DFT results

crystal & case & functional & remark & electron affinity [eV] \\
\hline
Sb$_2$SeTe$_2$ & isolated sheet & LDA & doubtful & 4.75 \\
gallium monosulfide & isolated sheet, in-plane strain: +2.4%, biaxial & r²SCAN+D4 & - & 3.88 \\
InBiBr$_6$ & isolated sheet, in-plane strain: +2.4%, biaxial & PBE & - & 4.18 \\
GaTe & sheet, +2% biaxial strain in its plane & PBE & - & 3.82 \\
ScBCO & sheet, on the lattice of GaBCO & LDA & doubtful & 4.93 \\
Sb$_2$Se$_2$Te & isolated sheet, in-plane strain: +3%, biaxial & HSE06 & doubtful & 5.28 \\
BiSbSeTe$_2$ & isolated sheet & PBE & doubtful & 4.87 \\
zirconium(IV) molybdate & isolated sheet, in-plane strain: +0.5%, biaxial & HSE06@PBE & - & 4.88 \\
bismuth trichloride & isolated sheet, in-plane strain: -1.2%, biaxial & PBEsol+D3 & - & 4.22 \\
Ge2S3Se & sheet, on the lattice of Sn2S3Se & PBE & doubtful & 5.93 \\
Sn$_2$ZnO$_3$ & isolated sheet & LDA & - & 3.25 \\
W$_3$S$_4$Se$_2$ & isolated sheet, uniaxially strained by +3% along a shortest lattice vector & PBE & doubtful & 3.47 \\
ReNbS$_4$ & isolated sheet, in-plane strain: +0.8%, biaxial & PBEsol & - & 4.70 \\
Sn2SSe3 & sheet & rev-vdW-DF2 & doubtful & 5.30 \\
diarsenic trisulfide & isolated sheet, +1% in-plane uniaxial strain perpendicular to the shortest lattice vector & HSE06@PBE & - & 3.51 \\
TiZr$_3$S$_8$ & isolated sheet, same cell size and shape as HfZr$_3$S$_8$ & PBE & - & 5.55 \\